1. YPbPS [P4/mmm], +2.4% biaxial strain in the (001) plane, other dimensions held: DFT-PBE minimum optical phonon frequency ω$_{min}$ at the Γ point (imaginary modes negative) 54.49 cm^-1
2. As6 Ta5 [P6$_3$/mcm]: PET-OMAD-S (machine-learned potential) minimum optical phonon frequency ω$_{min}$ at the Γ point (imaginary modes negative) -59.13 cm^-1
3. molybdenum phosphide [P$\bar{6}$m2], under biaxial strain of -1.2% in the (0001) plane: PET-OMat-S (machine-learned potential) minimum optical phonon frequency ω$_{min}$ at the Γ point (imaginary modes negative) 380.4 cm^-1
4. fluorite-type cobalt disilicide [Fm$\bar{3}$m]: CHGNet 0.3.0 (machine-learned potential) minimum optical phonon frequency ω$_{min}$ at the Γ point (imaginary modes negative) 56.61 cm^-1
5. 4H-germanium: PET-OMat-S (machine-learned potential) minimum optical phonon frequency ω$_{min}$ at the Γ point (imaginary modes negative) 47.14 cm^-1
6. Ni3 Ta1 [Fm$\bar{3}$m]: PET-OMat-S (machine-learned potential) minimum optical phonon frequency ω$_{min}$ at the Γ point (imaginary modes negative) 155.8 cm^-1
7. Sb2 Si1 Zn1 [R3m]: DFT-PBE minimum optical phonon frequency ω$_{min}$ at the Γ point (imaginary modes negative) 44.30 cm^-1
8. Cd1 Se2 Zn1 [P$\bar{4}$m2]: PET-OMat-S (machine-learned potential) minimum optical phonon frequency ω$_{min}$ at the Γ point (imaginary modes negative) 53.39 cm^-1
9. germanium carbide, 2D slab, uniaxial ε = +1.6% along the shortest lattice translation: PET-MAD-S 1.6 (machine-learned potential) minimum optical phonon frequency ω$_{min}$ at the Γ point (imaginary modes negative) 271.6 cm^-1
10. Cd4 O5 Zn1 [I4/mmm]: MACE-MPA-0 (machine-learned potential) minimum optical phonon frequency ω$_{min}$ at the Γ point (imaginary modes negative) -135.0 cm^-1
11. WMo [Cmmm]: DFT-PBEsol minimum optical phonon frequency ω$_{min}$ at the Γ point (imaginary modes negative) 144.6 cm^-1
12. caesium lithium tungstate [F$\bar{4}$3m]: DFT-PBE minimum optical phonon frequency ω$_{min}$ at the Γ point (imaginary modes negative) -66.14 cm^-1
13. Mg3 S5 Zn2 [I4/mmm]: DFT-r2SCAN minimum optical phonon frequency ω$_{min}$ at the Γ point (imaginary modes negative) 24.42 cm^-1
14. S8 Ti3 Zr1 [Cmmm]: DFT-PBE minimum optical phonon frequency ω$_{min}$ at the Γ point (imaginary modes negative) 19.62 cm^-1
15. MgZnO2 [P3m1], +2% biaxial strain in the (0001) plane: DFT-PBEsol minimum optical phonon frequency ω$_{min}$ at the Γ point (imaginary modes negative) 138.0 cm^-1, mean electronic dielectric constant ε$_∞$ 3.863, polarization-averaged long-wavelength refractive index 1.965
16. In1 Li1 Pt1 Sn1 [F$\bar{4}$3m]: DFT-r2SCAN minimum optical phonon frequency ω$_{min}$ at the Γ point (imaginary modes negative) 89.60 cm^-1